First-principles data

Crystal & Symmetry & Theory & Hole mass (harmonic mean over directions) [m_e] \\
\hline
HfZr2S6 & P-3m1 & rev-vdW-DF2 & 0.701 \\